First-principles data

With r2SCAN on HSE06 geometries, we obtain for the (V_O + H_i) complex in A-type lanthanum sesquioxide (charge -2, spin 3/2, on the O site with 4 La at a mean 2.39 Å, about C3v symmetry, nucleus: La with 6 O at 2.41 to 2.78 Å, with the most spin) (remark: the ground state is unsure) a spin-up minus spin-down electron count in the atom's Voronoi cell of 0.434 electrons.
With transition-state theory on optB88-vdW//r2SCAN+rVV10, we obtain for the reaction HfCl4 → HfCl3* + Cl* at a full inhibitor layer of iodoethane (bound by EtI → C2H5* + I*; 1.7 per nm²) on amorphous HfO2 surface with an OH density of 6.7 nm⁻² (1.19 nm² supercell, gas pressure 10 Pa) (remark: not checked against measurements; one patch of a glass that a learned potential made; the product can fall back, so it assumes a further step that takes 1 s; with estimated vibrations) a log10(r_net / s⁻¹) per site at 150 °C, competing reactions neglected of -6.3, a log10(r_net / s⁻¹) per site at 250 °C, competing reactions neglected of -4.9 and a log10(r_net / s⁻¹) per site at 350 °C, competing reactions neglected of -4.9.
Calculations on an O atom (bonded to 2 In, 1 Ga and 1 Zn; 3.74 Å from the defect) at an O vacancy holding one H (charge -1; as H on metal; the missing O was bonded to 1 In, 1 Ga and 2 Zn; nearest metals Zn at 1.7 Å, Zn at 1.8 Å, Ga at 1.8 Å, In at 2.6 Å and Zn at 3.3 Å) in melt-quenched amorphous InGaZnO4 (quench rate 270 K/ps) with DFT-r2SCAN (remark: such values missed their lab check; a learned potential made the glass; it may ionize in a larger cell; metals trap two of the electrons, and in HSE06 such forms are almost never as stable as charge +1) yield a C_Q(¹⁷O) of 2.85 MHz and a quadrupole asymmetry parameter η of 0.83.
With ωB97M-V/C-PCM//B3LYP-D4, we obtain for the aqueous cleavage of the Ge-Ge bond of GeH2(GeH3)-GeH3 (a cluster model of germanium) by HCl (3 further explicit waters, etchant at 1 mol/L, its parts already together, direct path with no adduct) (remark: this method missed its lab check; ωB97M-V's barriers for Ge and SiGe are far above those from measured etch rates) a Δ‡G at 25 °C (greatest increase from the reactants or any preceding local minimum) of 152.2 kJ mol⁻¹ and a base-10 logarithm of the per-bond Eyring rate in s⁻¹ at 25 °C and a pre-associated etchant concentration of 1 mol L⁻¹ of -13.9.
With PW6B95-D3(BJ)//ωB97X-D3(BJ), we obtain for the vapor-phase ligand metathesis of AlCl3 with Al(C2H5)3 giving Al(C2H5)Cl2 and Al(C2H5)2Cl (remark: not checked against measurements) a molar reaction enthalpy ΔrH at T = 298 K of -40.0 kJ mol⁻¹.
With LC-ωPBE-D3(BJ)/SMD//B3LYP-D4, we obtain for Ge–H bond scission by OH⁻(aq) in the SiGe model cluster Ge(SiH3)2F–H (3 additional explicit H₂O, etchant at 1 mol L⁻¹, associative reaction path) (remark: this method missed its lab check; ωB97M-V's barriers for Ge and SiGe are far above those from measured etch rates) a Δ‡G at 25 °C (greatest increase from the reactants or any preceding local minimum) of 104.2 kJ mol⁻¹ and a log10 k (Eyring, per bond, k in s⁻¹, 25 °C, 1 M etchant) of -5.5.
With PBEsol (partly with r2SCAN force constants) + T-matrix and Boltzmann transport, we obtain for In on Si's site in β-Si3N4 (space group P63/m) (charge -3, In relaxed off the site, like an interstitial beside a vacancy, no free-carrier scattering, 1e20 defects/cm³, averaged over directions) (remark: the same calculation in r2SCAN missed its lab check on dopants that give free carriers; the defect's scattering is probably a little low; this method makes the pure crystal's conductivity far too high) a phonon thermal conductivity at 200 K of 63.9 W/(m K), a phonon thermal conductivity at 400 K of 41.8 W/(m K) and a phonon thermal conductivity at 600 K of 32.2 W/(m K).
Calculations on the Au_Zn defect in ordered inverse spinel dizinc stannate (space group P4122) (Wyckoff 4c, CN = 4 (O), d_avg = 1.99 Å) with r2SCAN with HSE06 band edges (remark: this method missed its lab check on levels) yield a zero-phonon line for electron capture in charge state +1 of 2.12 eV, a reorganisation energy λ for electron capture by a centre of charge +1 of 0.79 eV, an average phonon energy for electron capture in charge state +1 of 53 meV, a classical electron capture barrier for charge state +1 of 0.56 eV and a luminescence band width at room temperature for capture of an electron by the defect with charge +1 of 0.55 eV.